DFT results

We ran r²SCAN+U on K4 O12 Pd1 Pu3 in No. 229 and found that its plutonium 5f occupation number per atom is 4.7, its DOS-weighted average of E − E_VBM over occupied Pu 5f states is -2.16 eV, its oxygen 2p occupation number per atom is 4.6 and its DOS-weighted average of E − E_VBM over occupied O 2p states is -2.82 eV. When Ba3 Pt2 Sn4 in No. 12 is calculated with r²SCAN, the barium 5p occupation number per atom is 6.0, the band center ε_5p − EF of occupied Ba states is -13.71 eV, the platinum 5d occupation number per atom is 9.3, the band center ε_5d − EF of occupied Pt states is -2.81 eV, the tin 5s occupation number per atom is 1.6 and the band center ε_5s − EF of occupied Sn states is -7.23 eV.